[r2SCAN ΔSCF] amorphous multicomponent oxide with In, Ga and Zn cations in a mole ratio of 5:1:6, metal with a share of the trapped electrons at interstitial H (charge -1; with two electrons trapped on metals) (remark: not checked against measurements; a learned potential made the glass; without the cell's charged background, about 0.2 eV higher per unit of positive charge; most sites may ionize in a larger cell; some sites aren't minima in HSE06; most sites include a lasting rearrangement of the glass; most sites are probably less stable than at charge +1): ΔE_B(Zn 2p) relative to the Zn average in the defect-free film (minimum of 7 Zn sites) = -0.53 eV, Zn 2p core-level binding energy shift relative to the Zn average in the defect-free film (maximum over 7 sites where the atom is Zn) = 0.35 eV
[r2SCAN ΔSCF] amorphous multicomponent oxide with In, Ga and Zn cations in a mole ratio of 2:1:2, nearest metal to an H on metal at an O vacancy holding one H (charge +1) (remark: not checked against measurements; a learned potential made the glass; without the cell's charged background, about 0.2 eV higher per unit of positive charge; some sites include a lasting rearrangement of the glass): mean Zn 2p core-level binding-energy shift over 4 Zn sites (relative to the Zn mean in the defect-free film) = 0.45 eV, ΔE_B(Zn 2p) relative to the Zn average in the defect-free film (minimum of 4 Zn sites) = 0.07 eV, Zn 2p core-level binding energy shift relative to the Zn average in the defect-free film (maximum over 4 sites where the atom is Zn) = 0.68 eV
[HSE06 ΔSCF on r2SCAN geometries] amorphous multicomponent oxide with In, Ga and Zn cations in a mole ratio of 1:3:6, Zn atom (neighbours O at 1.82, 1.91 and 1.94 Å; nearest metal Zn at 2.87 Å; 2.49 Å from the defect) at interstitial H (charge +1; as a hydroxyl; nearest metals Zn at 2.4 Å, Zn at 2.5 Å, Zn at 2.5 Å, Zn at 2.6 Å and Ga at 2.8 Å) (remark: not checked against measurements; a learned potential made the glass; without the cell's charged background, about 0.2 eV higher per unit of positive charge): zinc 2p core-level binding energy minus its mean value in the film without defects = 1.22 eV
[HSE06 ΔSCF on r2SCAN geometries] low-density a-InGaZnO4 model with ρ = 5.53 g·cm⁻³, Zn atom (neighbours O at 1.84, 1.95, 2.06 and 2.15 Å; nearest metal Zn at 2.70 Å), quenched structure 3, no defects (remark: not checked against measurements; a learned potential made the glass): zinc 2p core-level binding energy minus its mean value in the film without defects = 0.18 eV